Within r²SCAN+rVV10, the reaction GeH3C4H9(g) → GeH2C4H9* + H* (dissociative adsorption) at two neighbouring rebonded atoms at a step's foot (bare Si and bare Si) on 2×1-reconstructed Si(001) with rebonded SB steps, otherwise H-terminated (A = 4.73 nm² per surface cell) is found to have a ZPE(adsorbed state before reaction) − ZPE(separated reactants) of -0.01 eV and a ZPE(product) − ZPE(separated reactants) of 0.02 eV.
The etch step (*O)2SiF(OH) + HCl(g) → (*O)SiClF(OH) + *OH (HCl breaking the Si-O back bond) on silanol-terminated alpha-quartz SiO2 (0001) surface, 9.7 OH nm⁻², all geminal (surface area of 1.44 nm² per cell) was studied in r²SCAN+rVV10, where its ZPE correction to E_ads before reaction equals 0.06 eV and its ZPVE correction to ΔE_rxn (product relative to separated reactants) equals 0.13 eV.